| Crystal | Symmetry | System | Theory | Result | experiment |
|---|---|---|---|---|---|
| SiGe | #156 | - | PBEsol | lattice constant a 3.913 Å; lattice constant c 6.461 Å | - |
| SnGe10Si | Pm | - | LDA | lattice constant a 6.962 Å; lattice constant b 4.018 Å; lattice constant c 9.837 Å | - |
| SnSi₂ | #141 | - | PBEsol | lattice constant a 4.092 Å; lattice constant c 17.48 Å; density 3.968 g/cm³; mean distance to the nearest neighbour 2.459 Å; shortest distance between two atoms other than H 2.403 Å | - |
| BaAl2P2 | P63/mmc | Se substituting for P, 1 in 12 | PBE | lattice constant a 3.971 Å; lattice constant c 18.00 Å; mean distance from the doped site to its 3 nearest neighbours 2.643 Å; change in volume per atom 0.447 % | - |
| HfZrCN | #160 | - | r²SCAN | lattice constant a 3.260 Å; lattice constant c 16.00 Å | - |
| YGaSe₃ | #156 | - | PBE+D3(BJ) | lattice constant a 4.003 Å; lattice constant c 9.419 Å; density 5.026 g/cm³; mean distance to the nearest neighbour 2.553 Å; mean spacing of the layers 9.419 Å | - |
| Sc₃AlIn₂N₆ | #8 | O_N (next to 1 Al, 4 In and 1 Sc), doped with 16.7% oxygen | r²SCAN | lattice constant a 16.46 Å; lattice constant b 3.186 Å; lattice constant c 5.509 Å; mean distance from the doped site to its 6 nearest neighbours 2.318 Å; change in volume per atom 0.266 % | - |
| In₂GeSiO₇ | #8 | F_O (site 5 of 5), substituted fraction x = 1/21 | PBEsol | lattice constant a 6.674 Å; lattice constant b 8.852 Å; lattice constant c 4.861 Å; mean distance from the doped site to its nearest neighbour 1.683 Å; change in volume per atom 2.413 % | - |
| Al3GaSb2As2 | Fmm2 | Si substituting for Ga, 1 in 4 | PBE | lattice constant a 8.425 Å; lattice constant b 8.552 Å; lattice constant c 11.90 Å; mean distance from the doped site to its 4 nearest neighbours 2.555 Å; change in volume per atom -0.012 % | - |
| beta-Si₃N₄ | #176 | Al_Si, substituted fraction x = 1/12 | PBEsol | lattice constant a 7.671 Å; lattice constant c 2.924 Å; mean distance from the doped site to its 4 nearest neighbours 1.833 Å; change in volume per atom 1.609 % | - |
| tetragonal LaNbO₄ | - | - | r²SCAN | lattice constant a 5.403 Å; lattice constant c 11.61 Å | - |
| WMoTe₄ | #164 | Sc_Mo, doped with 16.7% scandium | rev-vdW-DF2 | lattice constant a 3.563 Å; lattice constant c 28.07 Å; mean distance from the doped site to its 6 nearest neighbours 2.840 Å; change in volume per atom 1.198 % | - |
| Ge₃Sn | #12 | As_Ge (next to 2 Ge and 2 Sn), substituted fraction x = 1/24 | PBEsol | lattice constant a 15.50 Å; lattice constant b 4.160 Å; lattice constant c 7.213 Å; mean distance from the doped site to its 4 nearest neighbours 2.593 Å; change in volume per atom 0.402 % | - |
| LiSrTiH6 | F-43m | Zn substituting for Li, 1 in 4 | r²SCAN | lattice constant a 7.604 Å; mean distance from the doped site to its 6 nearest neighbours 1.846 Å; change in volume per atom -1.341 % | - |
| CeNi₂GaP | #42 | - | PBEsol | lattice constant a 5.627 Å; lattice constant b 5.632 Å; lattice constant c 9.559 Å; density 7.854 g/cm³; mean distance to the nearest neighbour 2.421 Å; mean distance from P to its 5 nearest neighbours 2.288 Å | - |
| Ti₂Ni₂GeSi | #31 | - | PBEsol | lattice constant a 3.665 Å; lattice constant b 6.147 Å; lattice constant c 7.011 Å; density 6.599 g/cm³; mean distance to the nearest neighbour 2.395 Å; mean distance from Ge to its 9 nearest neighbours 2.503 Å | - |
| WGeSi | C2/m | - | PBE | lattice constant a 8.709 Å; lattice constant b 3.286 Å; lattice constant c 6.592 Å; density 10.82 g/cm³; mean distance to the nearest neighbour 2.632 Å; β of the conventional cell 112.2 ° | - |
| Al2PAs | R3m | under -1% of biaxial strain in the (0001) plane ({111} on the underlying cubic axes) | PBEsol | lattice constant a 3.902 Å; lattice constant c 19.43 Å | - |
| ZnMgSeTe | P3m1 | - | PBE | lattice constant a 4.304 Å; lattice constant c 7.140 Å | - |
| Ta2Nb3C5 | R-3m | - | r²SCAN | lattice constant a 3.164 Å; lattice constant c 38.75 Å | - |
| SiC | #44 | biaxially strained by +2.25% in the (110) plane | PBE | lattice constant a 3.085 Å; lattice constant b 3.166 Å; lattice constant c 4.478 Å | - |
| Ti | #225 | Sn_Ti, substituted fraction x = 1/27 | PBE | lattice constant a 4.120 Å; mean distance from the doped site to its 12 nearest neighbours 2.962 Å; change in volume per atom 1.105 % | - |
| B2 NiAl | Pm-3m | - | PBE | lattice constant a 2.894 Å; density 5.871 g/cm³; mean distance to the nearest neighbour 2.506 Å; shortest distance between two atoms 2.506 Å | a = 2.89 Å (CsCl type, phase in Cr-NiAl eutectic), density = 5.86 g/cm³ |
| Bi3V3N8 | Pm | - | LDA | lattice constant a 7.463 Å; lattice constant b 3.292 Å; lattice constant c 8.660 Å | - |